First-principles data

Task: estimate the r2SCAN result for Cu1 Th2 in #140 (remark: without LO-TO splitting).
Answer: ω_max(Γ) 137 cm-1

Task: estimate the r2SCAN result for C2 Hf1 Si1 in #160 (uniaxial [1-100] strain of +1%).
Answer: calculated Eg (direct) 1.583 eV

Task: estimate the PET-MAD-S 1.6 (machine-learned potential) result for wurtzite zinc selenide in #186 (+2% isotropic strain within the (0001) plane).
Answer: minimum optical phonon frequency ω_min at the Γ point (imaginary modes negative) 54.85 cm-1

Task: estimate the PBEsol result for Co1 Ru1 in #63.
Answer: minimum optical phonon frequency ω_min at the Γ point (imaginary modes negative) 145.4 cm-1

Q: What does PBE give for magnesium chromite in #36 (uniaxial [001] strain of +0.5%) (remark: doubtful)?
A: The hole effective mass (harmonic mean over directions) is 8.611 m0.

Task: estimate the PBEsol result for Ir1 Pt7 Si8 in #6 (remark: doubtful: it includes the strain energy of another functional's geometry).
Answer: E_f -0.7 eV atom⁻¹

Q: What does PBEsol give for CaLa2FeO6 in R-3 (+0.5% uniaxial strain along [0001])?
A: The net magnetization is 0.2 Bohr magnetons per atom.

Task: estimate the PBEsol result for Ba3SnHf2O9 in P4/mmm.
Answer: ρ_calc 8.014 g/cm3, nearest-neighbor distance averaged over all atoms 2.238 Å, unit cell dimension a 4.153 Å, lattice constant c 12.39 Å and mean distance between the tin site and the 6 closest atoms 2.067 Å

Task: estimate the MACE-MPA-0 (machine-learned potential) result for Ni2 Pt1 Ru1 Si4 in #6.
Answer: GH 74.48 GPa and Hill Young's modulus EH 195.2 GPa

Task: estimate the LDA result for ordered Mg2Sn0.5Si0.5O4 in #216.
Answer: average electron effective mass 0.32 m0

Q: What does LDA+U give for Cd1 Cu1 O4 Pb2 in #123?
A: The density of states within about 0.2 eV of the Fermi energy is 0.108 states/eV per atom.

Q: What does PBEsol give for Au1 Nd1 Pb1 in #164?
A: The net magnetization is 1.3 Bohr magnetons per atom.